1. lanthanum trifluoride (LaF3) (P6_3/mmc): DD-RSH-CAM with spin-orbit coupling calculated difference between the lowest direct and fundamental band gaps (E_dir − Eg) in DD-RSH-CAM 0.24 eV
2. Ir4PtBe16Ge3 (P-43m): r2SCAN atomic volume 10 Å³/atom
3. NiInC (P3): r2SCAN mass density 7.28 g cm⁻³, energy relative to competing phases 93 meV/atom, cohesive energy 4.94 eV/atom, electronic DOS g(EF) 0.31 per eV per atom
4. CsZr3F13 (P6_3mc): r²SCAN+rVV10 atomic volume 15 Å³/atom
5. K2Nd2Sb2O (I4/mmm): PBEsol (remark: 4f moments left out) magnetization M 0.0 Bohr magnetons per atom
6. PO2F (P21): r²SCAN+rVV10 ΔHf -2.4 eV/atom
7. Y2MgSe4 (C2/m), (10-3) surface: r²SCAN+rVV10 surface energy per unit area 0.5 J/m^2
8. Ca5TeS4 (R-3m): HSE06 calculated Eg 1.8 eV